r2SCAN meta-GGA run on monoclinic SrMgBi₄O₈ in Cm, #8 finished: mean electron effective mass = 0.63 m_e
HISS run on Sc2PdGa2 in P4/mbm finished: computed band gap = 0.0 eV
r2SCAN meta-GGA run on trigonal SrPbTeO₆ in P312, #149, at the lattice parameters of SrSnTeO₆ finished: elastic constant C33 = 114.6 GPa, elastic constant C44 = 45.88 GPa, Poisson's ratio (Hill average) = 0.337, longitudinal speed of sound in a polycrystal = 5.088 km/s, transverse speed of sound in a polycrystal = 2.521 km/s, elastic Debye temperature = 344.4 K
SevenNet-0 (machine-learned potential) run on monoclinic Ca₂LaRuO₆ in C2/m, #12 finished: formation energy = -2.4 eV/atom
DFT (PBEsol) run on TiNb2Ge2 in P4/mbm finished: formation energy = -0.6 eV/atom
rev-vdW-DF2 run on orthorhombic hydrogen chloride in Pnma, #62, under an applied pressure of 1.5 GPa finished: computed smallest direct gap = 5.695 eV
TASK run on monoclinic BeZnTe₂ in Pm, #6, Pm-type order, 58% pairs of dissimilar atoms finished: hole mass (harmonic mean over directions) = 0.361 m_e
HSE06+D3 run on α-mercuric sulfide, (112̄0) in-plane biaxial strain of -0.75% finished: lattice constant c = 9.547 Å, density = 7.684 g/cm³, mean distance to the nearest neighbour = 2.367 Å, shortest distance from Hg to its first shell of neighbours = 2.367 Å, strain normal to the (11-20) plane = 0.397 %; vs experimental value: unstrained HgS (P3121): density = 8.09 g/cm³ (vermilion); unstrained HgS (cinnabar, P3121): a = 4.146, c = 9.497 Å
HSE06 hybrid DFT run on orthorhombic Ba₃CdO₄ in Amm2, #38, at the lattice parameters of Ba₃PbO₄ finished: computed smallest direct gap = 1.682 eV, median energy of the optical transitions = 8.936 eV
DFT (PBEsol) run on orthorhombic BaSrZr₂O₆ in Imm2, #44 finished: volume = 14 Å³/atom
optB88-vdW run on orthorhombic Nb₂WMoSe₈ in Pmm2, #25, +0.75% strain applied along the [100] axis finished: density of states within about 0.4 eV of the Fermi level = 0.437 states/eV per atom, energy relative to the unstrained cell = 0.522 meV/atom, uniaxial stress, positive in tension = 0.966 GPa
r2SCAN meta-GGA run on orthorhombic AuTaS₃ in Cmcm, #63, under an applied pressure of 12 GPa finished: volume = 17 Å³/atom
r2SCAN meta-GGA run on rhombohedral Hg₂Zn₂SSe₃ in R3m, #160 finished: volume = 25 Å³/atom
PET-OMat-S (machine-learned potential) run on orthorhombic VCo₄Ga₃ in Cmmm, #65, Cmmm-type order, 42% pairs of dissimilar atoms finished: bulk modulus = 168 GPa
DFT (PBEsol) run on rutile niobium(IV) oxide finished: computed band gap = 0.0 eV; vs experimental value: NbO2 (I41/a): band gap = 0.88 eV
DFT (PBEsol) run on tetragonal HfNbAg in I4mm, #107, at the lattice parameters of HfZrAg finished: mean distance to the nearest neighbour = 2.975 Å, mean distance from the Nb site to its 12 nearest neighbours = 3.058 Å
SevenNet-0 (machine-learned potential) run on trigonal PtCuNi in P3m1, #156 finished: elastic constant C11 = 293.3 GPa, elastic constant C12 = 180.0 GPa, elastic constant C13 = 109.5 GPa, elastic constant C33 = 270.7 GPa, elastic constant C44 = -50.18 GPa
DFT (PBEsol) run on monoclinic Mn₂NbS₄ in C2/m, #12 finished: volume = 15 Å³/atom
HISS run on triclinic Rh₄Au₂Ni₅ in P1̄, #2, at the lattice parameters of Co₂Rh₄Ni₅ (remark: doubtful) finished: net magnetic moment = 0.8 μB/atom
SevenNet-l3i5 (machine-learned potential) run on hexagonal Os₂BC in P6̄m2, #187 finished: bulk modulus = 372 GPa
SCAN run on RuAgF6 in R-3, -1.2% uniaxial strain along [0001] (remark: doubtful: the run may have ended in a false, metastable or unconverged electronic or spin state) finished: largest spin moment on one atom = 0.371 μB
r2SCAN+D3(BJ) run on orthorhombic selenium(IV) oxide in Pmc2₁, #26, (100) in-plane biaxial strain of +0.75% finished: onset of strong absorption (10 per μm) = 4.464 eV, reflectance at 589 nm = 13.45 %, refractive index at 589 nm = 2.158, extinction coefficient at 589 nm = 0.000, refractive index at 193 nm = 2.239, extinction coefficient at 193 nm = 1.359; vs experimental value: unstrained SeO2 (P42/mbc): refractive index = 1.76 (at 589 nm)
r2SCAN meta-GGA run on rhombohedral ordered In₀.₇₅Al₀.₂₅Sb in R3̄m, #166 finished: volume = 27 Å³/atom
MS2 run on TiNiGeSi in Pmn21 (remark: doubtful: it includes the strain energy of another functional's geometry) finished: formation energy = -0.4 eV/atom
mBEEF run on orthorhombic Fe₃Pt in Immm, #71 finished: computed band gap = 0.0 eV
DFT (PBEsol) run on okayamalite (Ca₂B₂SiO₇), +2% strain applied along the [100] axis finished: mean electron effective mass = 0.55 m_e
MACE-MPA-0 (machine-learned potential) run on trigonal CrMo₃C₂N₂ in P3m1, #156 finished: formation energy = -0.2 eV/atom
TASK run on 3R-niobium disulphide, ε = +3% along [112̄0], all other strain components zero (remark: doubtful: the average over energy may be far from the value at the Fermi level itself, and can even change the other way) finished: density of states within about 0.2 eV of the Fermi level = 0.923 states/eV per atom
HSE06 hybrid DFT run on CoAu3In4 in P-3m1 finished: volume = 21 Å³/atom
TASK run on trigonal InMnGaCl₆ in P312, #149 finished: computed band gap = 2.9 eV
HSE06 hybrid DFT run on Cd3Zn2S4Se in Imm2 finished: computed smallest direct gap = 0.967 eV
mBEEF run on hexagonal FeCoSi in P6₃/mmc, #194 finished: net magnetic moment = 1.0 μB/atom